Simulation summary

According to PBEsol, Zr3O3N2 (P-1) has a formation enthalpy of -2.7 eV atom⁻¹.